First-principles data

rev-vdW-DF2//r²SCAN+rVV10 predicts that the reaction O-H* + (O)2Hf(C5H5)(NMe2)* → (O)3Hf(C5H5)* + HNMe2 (later ligand exchange; following O-H* + HfCp(NMe2)3 → O-Hf(C5H5)(NMe2)2* + HNMe2 and then O-H* + O-Hf(C5H5)(NMe2)2* → (O)2Hf(C5H5)(NMe2)* + HNMe2; the grafted Hf is bonded to two O of the surface) on a-SiO2 surface, OH coverage 4.1 nm⁻² (1.45 nm² cell) (remark: r2SCAN+rVV10 missed its lab check on barriers; a lower path may exist; may be largely strain; one patch of a glass that a learned potential made) has an activation barrier of 2.46 eV and a reverse barrier (from the adsorbed products) of 3.34 eV.

RPBE//rev-vdW-DF2 gives loss of one H atom from adsorbed CH3CH2CH2CH to the surface, forming CH3CH2CH2C* and H*, on Si-terminated CoSi2(111) an activation barrier from the adsorbed reactant of 1.36 eV.

RPBE on rescaled r²SCAN geometries gives a free-standing (111) nanofilm (thickness 1.1 nm) of TiN [Fm-3m] (9 atomic layers, both faces Ti-terminated) a largest atomic magnetic moment of 0.50 μB, a lowest atomic magnetic moment (negative if opposed to the largest) of -0.09 μB and a net sum of the atomic magnetic moments (per 9-atom cell) of 0.99 μB.

ωB97M-V//ωB97X-D3(BJ) gives loss of O⁺ from gas-phase GaO(OH)⁺ leaving neutral Ga(OH) (remark: not checked against measurements) a dissociation energy at 0 K of 6.97 eV.

r²SCAN predicts that an In atom (neighbours O at 2.01, 2.02, 2.13, 2.30 and 2.46 Å; nearest metal Zn at 3.18 Å; 3.83 Å from the defect) at interstitial H (charge +1; as a hydroxyl; nearest metals Ga at 2.3 Å, Ga at 2.7 Å, In at 2.8 Å, Zn at 2.9 Å and In at 3.0 Å) in amorphous InGaZnO4 (cooled at 3 K/ps) (remark: not checked against measurements; a learned potential made the glass; includes a lasting rearrangement of the glass; without the cell's charged background, about 0.2 eV higher per unit of positive charge; with the core hole its sign may differ) has an initial-state In 1s binding-energy shift (relative to its element's mean in the defect-free film) of 0.05 eV and an initial-state In 1s binding-energy shift (relative to the same atom without the defect) of 0.56 eV.

DD-PBE0 on HSE06 geometries predicts that yttrium replacing silicon (Y_Si) in β-Si3N4 (charge 0, spin 1/2, about Cs symmetry, nucleus: N with 3 Si at 1.71 to 1.74 Å, 2.71 Å from the atom with the most spin, mean of 2 alike) has an isotropic ¹⁴N hyperfine coupling a of 0.88 MHz, an axial ¹⁴N hyperfine coupling b (A∥ = a + 2b) of 1.77 MHz, a quadrupole coupling eQVzz/h of ¹⁴N of -2.24 MHz and a net spin on the atom (in its Voronoi cell) of 0.026 electrons.

r²SCAN + a Boltzmann size-effect model gives PdAl [P213] ((110) top surface, current along [001], single crystal with fully diffuse surfaces) (remark: not checked against measurements; its bulk resistivity comes from a calculation that missed its lab check; leaves out conduction by topological surface states) a thin-film resistivity at 295 K (5 nm thick) of 27.2 μΩ cm, a thin-film resistivity at 295 K (10 nm thick) of 21.0 μΩ cm and a thin-film resistivity at 295 K (20 nm thick) of 17.4 μΩ cm.

harmonic transition-state theory on rev-vdW-DF2 predicts that the reaction SiClOH* → OH* + SiCl* on Si-terminated tetragonal MoSi2(112) (remark: this method missed its lab check on barriers; the surface itself rearranges) has a log10 of the forward rate constant in s⁻¹ (200 °C) of 8.0, a log10 of the forward rate constant in s⁻¹ (300 °C) of 8.8, a log10 of the forward rate constant in s⁻¹ (400 °C) of 9.3 and a log10 of the backward rate constant in s⁻¹ (300 °C, per site at unit coverages) of 7.0.

optB88-vdW//rev-vdW-DF2 gives *CH3CH2OH + *O → *CH3CH2O + *OH on Mo(110) (remark: the same calculation in rev-vdW-DF2 missed its lab check) an activation barrier from the separately adsorbed reactants of 0.16 eV.

HSE06 predicts that an interstitial manganese atom (Mn_i) in diamond cubic Si [Fd-3m] (charge 0, spin 3/2, about C3v symmetry, nucleus: Si with 4 Si at 2.35 to 2.36 Å, 5.94 Å from the atom with the most spin, mean of 3 alike) (remark: the isotropic part lacks core polarization) has an isotropic ²⁹Si hyperfine coupling a of 4.97 MHz and an axial ²⁹Si hyperfine coupling b (A∥ = a + 2b) of -0.13 MHz.

harmonic transition-state theory on optB88-vdW//rev-vdW-DF2 predicts that the CHCC_ad → CHC_ad + C_ad step on the Si-terminated PtSi(011) slab (bulk cell with b < a < c) (remark: the same calculation in rev-vdW-DF2 missed its lab check on barriers; the surface itself rearranges) has a log10 of the forward rate constant in s⁻¹ (200 °C) of -13.7, a log10 of the forward rate constant in s⁻¹ (300 °C) of -9.2, a log10 of the forward rate constant in s⁻¹ (400 °C) of -6.0 and a log10 of the backward rate constant in s⁻¹ (300 °C, per site at unit coverages) of 2.0.

r²SCAN+rVV10 gives a cluster of 3 Cu atoms on a 4H-SiC(0001) surface whose top-layer Si atoms are each terminated by a single H (remark: this method missed its lab check; reactions weren't searched for, so a lower one may exist) an energy of a form that breaks surface bonds, relative to the lowest intact form of -0.86 eV.

RPBE ΔSCF on r²SCAN+rVV10 geometries gives a surface Ru atom (bonded to 9 Ru, and to Cl and Hf of the adsorbate; 0.1 Å above the adsorbate-free surface's top heavy atom; one of 2 alike) beside the adsorbed product of the step HfCl4 → HfCl3* + Cl* on clean (0001) surface of ruthenium (coverage 0.99 per nm²) (remark: its lab check passed, but had no case like this; the product may have lower forms) a core-level Ru 3d5/2 binding energy (from the Fermi level, calibrated to one measured line) of 279.73 eV and a core-level Ru 3d5/2 binding-energy shift (relative to the substrate's own line) of -0.26 eV.

r²SCAN (VASP) gives Sn substituting for Al at an intrinsic stacking fault (ISF) on (111) in Al [Fm-3m] a relaxation volume (far from the fault) of 10.8 Å³.

PBEsol + Boltzmann transport with a constant mean free path gives Zr5CdPb3 [P6_3/mcm] (r2SCAN structure) (remark: not checked against measurements) a transverse orbital magnetoresistance Δρ/ρ (averaged over three axes, with field times mean free path at 100 T nm) of 3.5 %, a transverse orbital magnetoresistance Δρ/ρ (averaged over three axes, with field times mean free path at 1000 T nm) of 76 %, a longitudinal orbital magnetoresistance Δρ/ρ (averaged over three axes, with field times mean free path at 100 T nm) of 2.1 % and a longitudinal orbital magnetoresistance Δρ/ρ (averaged over three axes, with field times mean free path at 1000 T nm) of 30 %.

ωB97X-D3(BJ) gives gaseous MnO(OH) (name: hydroxooxomanganese) a harmonic wavenumber (mode 1 of 6 in ascending order) of 77 cm-1, a harmonic wavenumber (mode 2 of 6 in ascending order) of 125 cm-1, a harmonic wavenumber (mode 3 of 6 in ascending order) of 411 cm-1, a harmonic wavenumber (mode 4 of 6 in ascending order) of 534 cm-1, a harmonic wavenumber (mode 5 of 6 in ascending order) of 732 cm-1 and a harmonic wavenumber (mode 6 of 6 in ascending order) of 3980 cm-1.

B2GP-PLYP-D3(BJ)//ωB97X-D3(BJ) gives the gas-phase dissociative ionization e⁻ + NbMe2 → NbMe⁺ + CH3 + 2 e⁻ (remark: not checked against measurements) a thermochemical threshold energy at 0 K of 9.44 eV.

r²SCAN+rVV10 predicts that antipolar o-ZrO2 (Pbca) with 6.25% Y cation substitution compensated by 1.56% vacancies on the O sublattice (clamped to the polar phase's (111) plane at -2% biaxial strain, in its own lowest orientation, one quasi-random Zr30Y2O63 cell) (remark: not checked against measurements) has a shortest edge of the pseudocubic cell of 5.015 Å, a middle edge of the pseudocubic cell of 5.078 Å and a longest edge of the pseudocubic cell of 5.232 Å.

binary-encounter-Bethe (BEB) theory on Hartree-Fock orbitals with an ωB97M-V threshold gives gaseous TaOBr2 (name: dibromooxotantalum) (remark: not checked against measurements; Hartree-Fock's electronic state may differ from DFT's) a total electron-impact ionization cross section at 10 eV of 0.0865 Å², a total electron-impact ionization cross section at 12 eV of 0.262 Å², a total electron-impact ionization cross section at 15 eV of 1.84 Å², a total electron-impact ionization cross section at 20 eV of 5.13 Å², a total electron-impact ionization cross section at 30 eV of 9.07 Å² and a total electron-impact ionization cross section at 50 eV of 12.0 Å².

optB88-vdW//rev-vdW-DF2 predicts that the reaction BC* → B* + C* on Al/Sc-terminated Al3Sc(111) (remark: the same calculation in rev-vdW-DF2 missed its lab check) has an activation barrier from the adsorbed reactant of 1.03 eV.

r²SCAN ΔSCF on r²SCAN+rVV10 geometries predicts that a Cl atom (bonded to Si) of gaseous chlorotrimethylsilane (SiMe3Cl) (isolated molecule) has a core-level Cl 2p3/2 binding energy (from the vacuum level, calibrated to one measured line) of 205.32 eV, a core-level Cl 2p3/2 binding-energy shift (relative to Cl bonded to H in gaseous HCl) of -2.07 eV, an initial-state part of the Cl 2p3/2 shift (relative to Cl bonded to H in gaseous HCl) of -0.96 eV and a final-state (screening) part of the Cl 2p3/2 shift (relative to Cl bonded to H in gaseous HCl) of -1.11 eV.

PBE0-D3(BJ)/SMD//B3LYP-D4 with no outer waters predicts that the aqueous conversion of [Co(C3H2O4)(H2O)4] (octahedral, quartet, ligand bound by 2 carboxyl O) to [Co(C3H2O4)(H2O)5] (octahedral, quartet, ligand bound by 1 carboxyl O) (balanced by liquid water; ligand, in any protonation state: malonate) (remark: not checked against measurements) has a standard Gibbs energy change at 25 °C of 20.6 kJ/mol.

LDA predicts that AlN (wurtzite), Sc content 50% of all cation sites, Sc in alternate (0001) layers only (stress-free, Al24Sc24N48 cell, single domain) has a piezoelectric constant d31 of -15.4 pm/V and a piezoelectric constant d15 of -3.9 pm/V.

r²SCAN gives carbon replacing oxygen (C_O) in rutile SnO2 (charge +4) (remark: such values missed their lab check; metastable, as the same atoms form a lower defect; a lower, rearranged state exists) an initial-state O 1s binding-energy shift from the perfect crystal (one atom 2.9 Å from the defect's centre) of 1.98 eV, an initial-state O 1s binding-energy shift from the perfect crystal (one atom 3.3 Å from the defect's centre) of 1.48 eV, an initial-state O 1s binding-energy shift from the perfect crystal (one atom 3.5 Å from the defect's centre) of 1.53 eV, an initial-state O 1s binding-energy shift from the perfect crystal (one atom 3.7 Å from the defect's centre) of 1.35 eV and an initial-state O 1s binding-energy shift from the perfect crystal (one atom 4.2 Å from the defect's centre) of 1.74 eV.